Calculated properties

DFT (r2SCAN) run on Hf3Si2 (P4/mbm), under biaxial strain of -2% in the (110) plane finished: average volume per atom = 17.5 Å3/atom